{"compound": "NbIrCuGa", "space_group": "F-43m", "method": "r2SCAN with spin–orbit coupling", "r2SCAN band gap with spin-orbit coupling [eV]": 0.32}
{"compound": "tetragonal ordered Rb₀.₂K₀.₈I", "space_group": "I4/mmm", "method": "r2SCAN with spin–orbit coupling", "r2SCAN band gap with spin-orbit coupling [eV]": 4.32}
{"compound": "monoclinic Cl₄INa", "space_group": "C2/c", "method": "r2SCAN with spin–orbit coupling", "r2SCAN band gap with spin-orbit coupling [eV]": 2.44}
{"compound": "monoclinic CdCl₂HgP", "space_group": "C2/m", "method": "r2SCAN with spin–orbit coupling", "r2SCAN band gap with spin-orbit coupling [eV]": 2.43}
{"compound": "trigonal CdO₈Ra₃Si₂", "space_group": "P3̄m1", "method": "r2SCAN with spin–orbit coupling", "r2SCAN band gap with spin-orbit coupling [eV]": 4.03}
{"compound": "pyrite-type MgTe₂", "method": "r2SCAN with spin–orbit coupling", "r2SCAN band gap with spin-orbit coupling [eV]": 1.29}
{"compound": "FrCuS", "space_group": "Cmcm", "method": "r2SCAN with spin–orbit coupling", "r2SCAN band gap with spin-orbit coupling [eV]": 1.70}
{"compound": "orthorhombic ordered ZrSe₀.₅S₁.₅", "space_group": "Pmn2₁", "method": "r2SCAN with spin–orbit coupling", "r2SCAN band gap with spin-orbit coupling [eV]": 1.04}
{"compound": "rhombohedral AsCaIMg", "space_group": "R3̄m", "method": "r2SCAN with spin–orbit coupling", "r2SCAN band gap with spin-orbit coupling [eV]": 2.12}
{"compound": "rhombohedral ordered BaTe₀.₅S₀.₅", "space_group": "R3̄m", "method": "r2SCAN with spin–orbit coupling", "r2SCAN band gap with spin-orbit coupling [eV]": 1.70}
{"compound": "cubic AlCs₂H₆Tl", "space_group": "Fm3̄m", "method": "r2SCAN with spin–orbit coupling", "r2SCAN band gap with spin-orbit coupling [eV]": 1.34}
{"compound": "triclinic C₁₈H₁₃ClN₂O", "space_group": "P1̄", "method": "r2SCAN with spin–orbit coupling", "r2SCAN band gap with spin-orbit coupling [eV]": 1.54}
{"compound": "CaGeCl4", "space_group": "C2", "method": "r2SCAN with spin–orbit coupling", "r2SCAN band gap with spin-orbit coupling [eV]": 3.57}
{"compound": "CsPbI2F", "space_group": "P4/mmm", "method": "r2SCAN with spin–orbit coupling", "r2SCAN band gap with spin-orbit coupling [eV]": 0.87}
{"compound": "monoclinic AgBi₃O₆", "space_group": "P2/m", "method": "r2SCAN with spin–orbit coupling", "r2SCAN band gap with spin-orbit coupling [eV]": 0.79}
{"compound": "monoclinic Ga₂Se₂Te₂Zn", "space_group": "C2", "method": "r2SCAN with spin–orbit coupling", "r2SCAN band gap with spin-orbit coupling [eV]": 1.16}
{"compound": "orthorhombic Cl₅KMg₂", "space_group": "Cmcm", "method": "r2SCAN with spin–orbit coupling", "r2SCAN band gap with spin-orbit coupling [eV]": 5.50}
{"compound": "hexagonal AsNaO₄Zn", "space_group": "P6₃", "method": "r2SCAN with spin–orbit coupling", "r2SCAN band gap with spin-orbit coupling [eV]": 3.66}
{"compound": "monoclinic C₁₃H₁₁NOS", "space_group": "P2₁", "method": "r2SCAN with spin–orbit coupling", "r2SCAN band gap with spin-orbit coupling [eV]": 3.65}
{"compound": "CdSnAsP", "space_group": "I212121", "method": "r2SCAN with spin–orbit coupling", "r2SCAN band gap with spin-orbit coupling [eV]": 0.38}
{"compound": "tetragonal KNa₂O₄Ta", "space_group": "I4̄2m", "method": "r2SCAN with spin–orbit coupling", "r2SCAN band gap with spin-orbit coupling [eV]": 4.70}
{"compound": "tetragonal Bi₂CdLi₂Mg", "space_group": "P4̄m2", "method": "r2SCAN with spin–orbit coupling", "r2SCAN band gap with spin-orbit coupling [eV]": 0.00}
{"compound": "monoclinic NaS₄SrV", "space_group": "P2₁/m", "method": "r2SCAN with spin–orbit coupling", "r2SCAN band gap with spin-orbit coupling [eV]": 1.41}
{"compound": "rhombohedral BaFr₂O₆P₂", "space_group": "R3̄m", "method": "r2SCAN with spin–orbit coupling", "r2SCAN band gap with spin-orbit coupling [eV]": 4.93}